crystal  symmetry  system  method  remark  result
Co4GaAl3  Pmmm  -  PET-OMat-S (machine-learned potential)  -  shear modulus (Hill average) 89.36 GPa; Young's modulus (Hill average) 229.0 GPa; Poisson's ratio (Hill average) 0.281; longitudinal speed of sound in a polycrystal 6.540 km/s; transverse speed of sound in a polycrystal 3.607 km/s; elastic Debye temperature 527.5 K
SrScSb  I4/mmm  -  GGA-PBEsol  -  volume 29.2 Å³ per atom
CsNbO3  P4mm  -  AM05  -  calculated smallest direct gap 2.607 eV
ZnGa2SnN4  I-4  -  r²SCAN  -  lattice constant a 4.638 Å; lattice constant c 9.197 Å; density 6.373 g/cm³; mean distance to the nearest neighbour 1.976 Å
Cs2CuAuCl6  I4/mmm  -  HSE06  doubtful: two programs disagree under PBEsol  calculated smallest direct gap 1.479 eV
YLaSi2  Pmc21  -  GGA-PBEsol  -  lowest optical phonon at the zone centre (negative if imaginary) 94.70 cm⁻¹; electron-phonon coupling constant λ 0.326; electrons' mean free path at 300 K 4.678 nm
GeB2ZrS3O3  P1  -  r²SCAN  -  density 3.134 g/cm³; mean distance to the nearest neighbour 1.663 Å; lattice constant a 5.403 Å; lattice constant b 5.707 Å; lattice constant c 6.772 Å; mean distance from the Ge site to its 6 nearest neighbours 2.906 Å
Cd3HgSeTe3  R3m  -  Stillinger-Weber (force field)  -  shear modulus (Hill average) 20.21 GPa; Young's modulus (Hill average) 52.73 GPa; elastic constant C11 74.23 GPa; elastic constant C12 31.46 GPa; elastic constant C13 29.09 GPa; elastic constant C33 77.02 GPa
Ba3LaO4  C2/m  -3% biaxial strain in the (001) plane  r²SCAN  -  longest distance from La to its first shell of neighbours 2.517 Å; strain normal to the (001) plane 2.369 %
MgGa2Se4  I-42m  -  HLE16  -  hole mass (harmonic mean over directions) 1.058 m_e
Cs3KGaI5  P1  -  r²SCAN  -  transverse speed of sound in a polycrystal 1.060 km/s; elastic Debye temperature 94.12 K
TiRh2Si  Fmmm  -  WC  -  density of states within about 0.4 eV of the Fermi level 0.556 states/eV per atom